Calculated properties

At the r2SCAN+rVV10 level, NaCl (100) (Fm-3m) with a Mg2GeO4 (110) (Fd-3m) overlayer shows an ideal work of separation of 0.60 J m⁻² and an interfacial dipole energy of -0.11 eV.
According to HSE06 + SOC, hole-type charge carriers in Na3H5Se4O16 in P-1 (remark: The holes are so heavy that they may hop rather than move in bands, which the calculation assumes) has a peak relaxation-time-normalized power factor at 900 K of 5.4 ×10¹⁰ W/(m K² s).
At the DFT (r2SCAN) level, the 197Au Mössbauer spectrum of Fe3Pd4Au in Pmma shows a quadrupole splitting ΔEQ of Au of -0.58 mm/s, an Au-site Vzz of -5.47 ×10²¹ V/m² and an EFG asymmetry parameter η at the Au site of 0.00.
At the hybrid DFT (HSE06) level, K3HoBi2Se6 in C2/m (remark: 4f levels left out) shows a theoretical band gap including spin-orbit coupling of 1.89 eV and a theoretical min. direct gap (incl. SOC) of 1.97 eV.
At the r2SCAN with HSE06 band edges level, a Nb atom occupying a Zr lattice site in rubidium zirconium phosphate in R-3c (in the growth that favours it most) shows a formation energy in the +1 charge state with the Fermi level at the valence band maximum of -3.65 eV, a formation energy in the 0 charge state with the Fermi level at the valence band maximum of 0.33 eV, a formation energy in the -1 charge state with the Fermi level at the valence band maximum of 5.35 eV and a formation energy in the -2 charge state with the Fermi level at the valence band maximum of 11.61 eV.
According to DFT (r2SCAN), MnAl2SeS3 in P1 has a one-dimensional r.m.s. amplitude of vibration of manganese atoms at 298 K of 0.114 Å, a one-dimensional r.m.s. amplitude of vibration of aluminum atoms at 298 K of 0.099 Å, a one-dimensional r.m.s. amplitude of vibration of selenium atoms at 298 K of 0.104 Å and a one-dimensional r.m.s. amplitude of vibration of sulfur atoms at 298 K of 0.104 Å.
At the DFT (r2SCAN) level, molybdenum trioxide in P6_3 shows a one-dimensional r.m.s. amplitude of vibration of molybdenum atoms at 0 K of 0.033 Å and a one-dimensional r.m.s. amplitude of vibration of oxygen atoms at 0 K of 0.057 Å.
According to r2SCAN + SOC, Fe3B4 in Immm has a MAE per unit volume of 0.76 MJ/m³ and an E_MAE of 0.085 meV per magnetic atom.
At the r2SCAN+rVV10 with HSE06 band edges level, a vanadium atom occupying a W lattice site in Bi6WO12 in R-3 (in the growth that favours it most) shows a defect formation enthalpy with the Fermi energy at midgap of 1.13 eV.
At the DFT (r2SCAN) level, VPt3 in Pm-3m shows a position of the lowest plasmon resonance of 22.03 eV.
According to r2SCAN + SOC, ScNi15Zn4 in P4/mmm has a MAE per unit volume of -0.0043 MJ/m³ and an E_MAE of -0.0004 meV per magnetic atom.
According to r2SCAN with HSE06 band edges, a Sr self-interstitial in SrMgGe in Pnma (in the growth that favours it most) (remark: further charges may be stable) has a formation energy in the +2 charge state with the Fermi level at the valence band maximum of 2.98 eV, a formation energy in the +1 charge state with the Fermi level at the valence band maximum of 3.35 eV and a formation energy in the 0 charge state with the Fermi level at the valence band maximum of 3.73 eV.